| compound | space group | system | theory | remark | result | observed |
|---|---|---|---|---|---|---|
| CdO$_4$SnZn | Pmma, orthorhombic | -3% axial strain in the [001] direction | DFT (r2SCAN) | - | average electron effective mass 0.21 m_e | - |
| AgI3 | R-3m | at 1.5 GPa | hybrid DFT (HSE06) | - | calculated smallest direct gap 0.884 eV | - |
| AgCoCu$_4$Sn$_2$ | Pmm2, orthorhombic | (010) biaxial strain, ε = +2% | SevenNet-l3i5 (machine-learned potential) | - | mean atomic volume 15.2 Å³/atom | - |
| Ba$_4$Br$_{10}$Sn | I4/m, tetragonal | - | hybrid DFT (HSE06) | - | a 12.06 angstrom; c lattice constant 7.637 angstrom; mass density 4.384 g/cm³; average nearest-neighbor distance 3.250 angstrom | - |
| AsC$_2$Hf$_4$Se | P$\bar{6}$m2, hexagonal | (0001) biaxial strain, ε = -0.75% | DFT (r2SCAN) | - | a 3.401 angstrom; c lattice constant 12.45 angstrom; mass density 11.87 g/cm³; average nearest-neighbor distance 2.410 angstrom; distance from selenium to the closest atom in its first coordination shell 2.756 angstrom; largest Se–ligand distance in the first coordination shell 2.756 angstrom | - |
| CuFe$_2$Se$_4$ | C2/m, monoclinic | - | MACE-MPA-0 (machine-learned potential) | - | enthalpy of formation -0.19 eV atom⁻¹ | - |
| HfN$_4$Zr$_4$ | I4/m, tetragonal | - | DFT (r2SCAN) | - | density of states N(E) averaged over approximately E$_F$ ± 0.2 eV 0.414 states/eV per atom | - |
| FGeSr | R$\bar{3}$m, rhombohedral | - | hybrid DFT (HSE06) | - | calculated smallest direct gap 1.111 eV; Hill-averaged shear modulus G$_H$ 37.56 GPa; E$_{VRH}$ 92.78 GPa; ν$_H$ 0.235; isotropic aggregate V$_P$ 4.795 km s⁻¹; transverse acoustic velocity v$_T$ in polycrystalline form 2.822 km s⁻¹ | - |
| ClGdO$_4$Sb$_2$ | P4/mmm, tetragonal | - | MACE-MPA-0 (machine-learned potential) | - | incompressibility 80 GPa | - |
| Sr4Sb2S | I4/mmm | - | SevenNet-l3i5 (machine-learned potential) | - | Hill-averaged shear modulus G$_H$ 9.27 GPa; E$_{VRH}$ 25.43 GPa; ν$_H$ 0.372; isotropic aggregate V$_P$ 3.358 km s⁻¹; transverse acoustic velocity v$_T$ in polycrystalline form 1.517 km s⁻¹; Debye temperature from elastic constants 153.0 K | - |
| LaOSe$_2$Te | P4/nmm, tetragonal | +2.25% biaxial strain parallel to (001), zero out-of-plane strain | DFT (r2SCAN) | doubtful | E(ε) − E(0) 13.25 meV per atom | - |
| Al$_4$Co$_5$Ta | P4/mmm, tetragonal | pressurized to 6 GPa | DFT (PBEsol) | - | density of states N(E) averaged over approximately E$_F$ ± 0.2 eV 0.389 states/eV per atom | - |
| As$_8$InPbSi$_2$Zn$_4$ | Amm2, orthorhombic | +1% axial strain in the [010] direction | DFT (PBEsol) | - | density of states N(E) averaged over approximately E$_F$ ± 0.4 eV 0.308 states/eV per atom; E(ε) − E(0) 0.303 meV per atom; uniaxial stress σ (positive in tension) 0.654 GPa | - |
| Al$_4$IrNi$_2$Pt | I4mm, tetragonal | - | MACE-MPA-0 (machine-learned potential) | - | lowest q = 0 optical phonon frequency ν$_{opt}$ (minus sign if imaginary) 84.30 cm^-1 | - |
| Nb$_7$Rh$_6$ | R$\bar{3}$m, rhombohedral | - | SevenNet-0 (machine-learned potential) | without LO-TO splitting | top zone-centre optical mode 283 cm^-1 | - |
| AsGaS4 | I-4, No. 82 | - | HISS+SOC | - | mean atomic volume 24.1 Å³/atom | - |
| C$_4$H$_{12}$CuN$_2$O$_4$ | P2$_1$/c, monoclinic | pressurized to 0.5 GPa | HSE06+D3 | - | magnetization M 0.04 μB/atom | - |
| BPd$_2$ | I4/mcm, tetragonal | same cell size and shape as Co$_2$B | PBEsol+SOC | - | density of states N(E) averaged over approximately E$_F$ ± 0.4 eV 0.321 states/eV per atom | - |
| MgTa2O6 | P42/mnm | -4.5% biaxial strain in the (001) plane, other dimensions held | hybrid DFT (HSE06) | - | average nearest-neighbor distance 1.932 angstrom; distance from oxygen to the closest atom in its first coordination shell 1.924 angstrom; largest O–ligand distance in the first coordination shell 2.027 angstrom | - |
| MoTe$_8$W$_3$ | Pm, monoclinic | - | rVV10 | - | density of states N(E) averaged over approximately E$_F$ ± 0.4 eV 0.305 states/eV per atom | - |
| WIr2Co | Amm2 | - | DFT (r2SCAN) | - | incompressibility 325 GPa | - |
| ZrVS2Se2 | P-3m1 | +2% biaxial strain in the (0001) plane | rev-vdW-DF2 | - | spin polarisation of the electronic states near the Fermi level 70.19 %; largest on-site spin moment 1.178 μB; E(ε) − E(0) 6.532 meV per atom; mean in-plane stress (negative in compression) 2.501 GPa | - |
| As$_2$Ba$_3$BiNa$_3$ | P$\bar{6}$2m, hexagonal | pressurized to 4.5 GPa | DFT (PBEsol) | - | average electron effective mass 0.20 m_e | - |
| AuCuIn$_2$Pd$_6$ | P$\bar{1}$, triclinic | (001) biaxial strain, ε = -0.8% | DFT (PBEsol) | - | mean atomic volume 15.3 Å³/atom | - |
| Ba$_2$CuO$_7$Si$_2$ | P$\bar{4}$2$_1$m, tetragonal | pressurized to 6 GPa | DFT (PBEsol) | - | largest on-site spin moment 0.616 μB | - |
| AlF$_6$K$_3$ | I4/mmm, tetragonal | - | DFT (LDA) | doubtful | directional harmonic mean hole mass ⟨1/m$_h$*⟩⁻¹ 6.320 m_e | - |
| CO2 | Fm-3m | - | hybrid DFT (HSE06) | doubtful: it includes the strain energy of another functional's geometry | enthalpy of formation 2.96 eV atom⁻¹ | - |
| Hg$_7$MgS$_4$Se$_4$ | P3m1, trigonal | (11$\bar{2}$0) biaxial strain, ε = -1.2% | DFT (PBEsol) | - | mean atomic volume 26.7 Å³/atom | - |
| Ga2S3 | I41md | -1% uniaxial strain along [001] | optB88-vdW | - | calculated band gap E$_g$ 2.50 eV | unstrained Ga2S3 (Cc): band gap = 3.2 eV |
| AgNi$_2$S$_4$V | P$\bar{4}$2m, tetragonal | (001) biaxial strain, ε = +2% | DFT (PBEsol) | - | mean in-plane stress (negative in compression) 2.028 GPa | - |
| C$_3$H$_3$BrN$_2$O$_3$ | P2$_1$/m, monoclinic | (100) biaxial strain, ε = +0.5% | SCAN+rVV10 | - | calculated smallest direct gap 3.406 eV | - |
| scheelite-type AsGdO$_4$ | - | - | DFT (PBEsol) | - | magnetization M 1.17 μB/atom | - |